{"compound": "GaAs", "system": "B_Ga–V_Ga complex, charge -2, spin 1/2, about Cs symmetry, nucleus: Ga with 4 As at 2.45 to 2.49 Å, 5.76 Å from the atom with the most spin", "method": "PBEsol on HSE06 geometries", "remark": "the isotropic part lacks core polarization", "isotropic hyperfine parameter a(⁶⁹Ga) [MHz]": 36.6, "anisotropic part (A∥ − a_iso)/2 of the ⁶⁹Ga hyperfine interaction [MHz]": 4.55}
{"compound": "β-Ga₂O₃", "space_group": "C2/m, No. 12", "system": "Li_Ga–V_O complex, charge +2, spin 1, on the Ga site with 4 O at a mean 1.84 Å and the O site with 3 Ga at a mean 1.91 Å, about Cs symmetry, nucleus: Ga with 6 O at 1.92 to 2.06 Å, 2.02 Å from the atom with the most spin, mean of 2 alike", "method": "r2SCAN on HSE06 geometries", "remark": "the isotropic part lacks core polarization; in a test radical the isotropic part was over 25% off the all-electron value", "isotropic hyperfine parameter a(⁶⁹Ga) [MHz]": -27.9, "anisotropic part (A∥ − a_iso)/2 of the ⁶⁹Ga hyperfine interaction [MHz]": -0.30}
{"compound": "GaN", "system": "Si_Ga–Nᵢ complex, charge +1, spin 1/2, about Cs symmetry, nucleus: Ga with 4 N at 1.90 to 1.92 Å, 1.9 Å from the atom with the most spin, mean of 2 alike", "method": "r2SCAN on HSE06 geometries", "remark": "the isotropic part lacks core polarization; in a test radical the isotropic part was over 25% off the all-electron value", "isotropic hyperfine parameter a(⁶⁹Ga) [MHz]": -83.9, "anisotropic part (A∥ − a_iso)/2 of the ⁶⁹Ga hyperfine interaction [MHz]": -2.27}